First-principles data

6-coordinate surface site on α-AlF3(01-12), top Al atom (originally bonded to 6 F) carrying 1 PEt3, cell area 1.92 nm² by r2SCAN+rVV10 (remark: a state may be metastable) => Bader charge of the Al atom 2.60 e, total Bader charge of the ligands 0.18 e, outward displacement of the Al atom -0.05 Å, shortest Al–surface bond length 1.77 Å, number of surface bonds retained by the Al atom 5